DFT results

- ordered Ge0.125Si0.875 (I-42m), neutral point defect v_Si (site 1 of 3), 32-atom cell, Ge-rich: GGA-PBE formation energy 3.4 eV
- In (R-3m): DFT-LDA density of states within about 0.4 eV of the Fermi level 0.408 states/eV per atom